Computed values

When the elementary step Ru(acac)2(CO)₂(ads) → Ru(CH₃C(O)CHC(CH₂)O)(acac)(CO)₂(ads) + H(ads) on CO-precovered Ru(10-15) (5.9 CO/nm²) (1.69 nm² cell, acac: acetylacetonate) is calculated with harmonic transition-state theory on optB88-vdW//rev-vdW-DF2 (remark: the same calculation in rev-vdW-DF2 missed its lab check on clean surfaces' barriers; may be too fast, as any rise to the separated fragments isn't counted), the log10(kf/s⁻¹) at 200 °C is 5.9, the log10(kf/s⁻¹) at 300 °C is 7.0 and the log10(kf/s⁻¹) at 400 °C is 7.8. When In-site Tc in bixbyite In₂O₃ (#206) (charge +3, spin 1/2, on the In site with 6 O at a mean 2.19 Å, about C2 symmetry, nucleus: In with 6 O at 2.10 to 2.39 Å, 3.92 Å from the atom with the most spin, mean of 2 alike) is calculated with DD-PBE0 on HSE06 geometries (remark: the isotropic part lacks core polarization), the ¹¹⁵In isotropic hyperfine constant is 10.7 MHz and the b(¹¹⁵In) (A∥ = a + 2b) is 0.68 MHz. When CH₃(ads) → CH₂(ads) + H(ads) on the Ir(100) surface is calculated with optB88-vdW//rev-vdW-DF2 (remark: the same calculation in rev-vdW-DF2 missed its lab check), the activation energy from the adsorbed reactant is 0.14 eV. We ran HSE06 on r²SCAN geometries on an O atom (bonded to 4 In; 2.96 Å from the defect) at an O vacancy holding one H (charge +1; as H on metal; the missing O was bonded to 1 In and 2 Ga; nearest metals Ga at 1.8 Å, In at 1.9 Å, Ga at 2.8 Å, Ga at 3.3 Å and Ga at 3.4 Å) in amorphous oxide with a metal composition of In:Ga:Zn = 2:3:1 (remark: such values missed their lab check; a learned potential made the glass) and found that its electric quadrupole coupling constant C_Q of the O-17 nucleus is 1.75 MHz. We ran HSE06 on r²SCAN geometries on an O atom (bonded to 2 In and 2 Zn; 2.44 Å from the defect) at an O vacancy (charge +2; the missing O was bonded to 1 In and 3 Zn; nearest metals Zn at 2.3 Å, In at 2.4 Å, Zn at 2.8 Å, Zn at 2.9 Å and Zn at 3.0 Å) in amorphous In-Zn oxide (In:Zn = 1:2) (remark: such values missed their lab check; a learned potential made the glass) and found that its electric quadrupole coupling constant C_Q of the O-17 nucleus is -4.84 MHz. We ran HSE06 on a Rh interstitial defect in monoclinic HfO₂ (#14) (charge 0, spin 1/2, about C1 symmetry, nucleus: O with 3 Hf at 2.09 to 2.23 Å and 1 Rh at 2.11 Å, 2.11 Å from the atom with the most spin) (remark: this charge is never the stable one) and found that its ¹⁷O principal hyperfine coupling constant (smallest in magnitude) is -14.8 MHz, its intermediate-magnitude principal value of the ¹⁷O hyperfine tensor is -14.9 MHz, its ¹⁷O A-tensor eigenvalue of largest magnitude is -44.3 MHz and its core-polarization contribution to the ¹⁷O isotropic hyperfine coupling constant is 7.61 MHz. When one impact of a neutral 25 eV Cl atom on (2×1)-reconstructed silicon (100) surface with one bromine atom bonded to each dimer atom (polar angle 0°, aim 0.1 Å from highest Si, trajectory clearing Br at 2.1 Å above the top by 0.77 Å and Si at the top by 0.10 Å, T_slab = 0 K, at F_max on the projectile) is calculated with RPBE on r²SCAN geometries (remark: not checked against measurements; one trajectory, not a mean), the potential energy U, with U = 0 for the slab at rest and the projectile infinitely far away is 13.03 eV. We ran TASK on orthorhombic Rh₃Li (#44) (remark: not checked against measurements) and found that its Fermi surface area (both spin channels included) is 47.4 Å⁻², its average Fermi velocity is 6.12 ×10⁵ m/s and its density of states at the Fermi level is 0.759 states/(eV atom). We ran ωB97M-V/SMD//B3LYP-D4 on the second intermediate in the aqueous cleavage of the Si-N bond of SiH(OH)2-NHSiH3 (a cluster model of silicon nitride) by F⁻ with NH4⁺ (3 further explicit waters, etchant at 1 mol/L, its parts already together, associative path; at this point: adduct) and found that its WBI of the Si–N bond to the leaving group is 0.38, its central Si atomic charge (IAO) is 1.65 e, its partial charge on the leaving nitrogen from intrinsic atomic orbital analysis is -0.94 e and its Wiberg bond order of the new Si–F bond is 0.52. We ran r²SCAN+rVV10 on the reaction Cl* + H* → HCl(g) (recombinative desorption) at two bonded surface atoms (Al-Cl and As-H) on AlAs(110), otherwise clean (1.36 nm² supercell) (remark: charges from the smooth valence density) and found that its QTAIM charge on the reacting As atom at the transition state is -1.71 e, its QTAIM charge on the reacting Al atom at the transition state is 2.02 e, its QTAIM charge on the reacting H atom at the transition state is 0.25 e and its QTAIM charge on the reacting Cl atom at the transition state is -0.57 e. When a pair made of Zr-site Si and Zr-site Ti in baddeleyite (ZrO₂) (charge 0, atom: Ti with 7 O at 1.87 to 2.38 Å and 1 Si at 2.87 Å, part of the defect) is calculated with PBEsol ΔSCF on r²SCAN geometries (remark: such values missed their lab check, which had only other elements), the Ti 2p BE shift referenced to the titanium-on-zirconium defect with charge 0 is 0.03 eV. We ran PBEsol on Sb_n (n = 5) on O-precovered W(110) (½ ML O in threefold hollows, 2×1 periodicity) (most stable cluster geometry obtained, surface reaction not included) (remark: the same calculation in r2SCAN+rVV10 missed its lab check; the flat form isn't level) and found that its energy gain per atom on clustering of isolated adatoms (positive if clustering is favorable) is -0.30 eV, its mean adsorption energy per atom relative to free atoms (positive = exothermic) is 3.40 eV and its E_3 + E_2 − EN (adsorbed clusters, N the total number of atoms) is -1.35 eV.